Calculated properties

Task: estimate the r2SCAN+D3(BJ) result for a sheet of Th2S2SeH2 (R-3m) (3 layers).
Answer: ionization potential 7.43 eV

Q: What does HSE06 give for PtPd4Ni4 (I4/mmm)?
A: The average DOS within approximately ±0.2 eV of the Fermi level is 0.392 states/eV per atom, the spin polarisation near the Fermi level is -47.92 % and the largest single-site spin moment (m$_{max}$) is 1.187 Bohr magnetons.

Task: estimate the r2SCAN+D3(BJ)-ATM result for nitrogen incorporated on the oxygen sublattice in antiperovskite Rb$_3$AuO (Pm$\bar{3}$m) (1 in every 7 substituted) (remark: doubtful: it includes the strain energy of another functional's geometry).
Answer: substitution energy 4.98 eV

Task: estimate the r2SCAN result for a neutral Se vacancy (next to 1 Ag and 1 Se) in CsAgSe4 (P212121) (24-atom cell, from the pure elements).
Answer: E$_f$ 0.60 eV

Task: estimate the LDA result for the (010) surface of TaNbP2 (Pc) (9.4 Å film) (remark: doubtful: it includes the strain energy of another functional's geometry).
Answer: specific surface energy 2.83 J m-2

Q: What does r2SCAN give for lithium incorporated on the silver sublattice in tetragonal Mg$_2$Sc$_3$Ag (P4/mmm) (25% Li-doped)?
A: The a is 3.516 Å, the lattice constant c is 10.74 Å, the average bond length at the dopant site (8 nearest neighbors) is 2.999 Å and the change in average atomic volume is 0.337 %.

Q: What does PBEsol give for orthorhombic CuCd$_2$GaSe$_4$ (Fmm2)?
A: The mean atomic volume is 24.7 Å³ per atom.

Q: What does LDA give for a (010)-oriented orthorhombic Co$_6$GaAl$_5$ surface (Cmmm) (thickness t = 18.0 Å)?
A: The electron work function is 5.11 eV.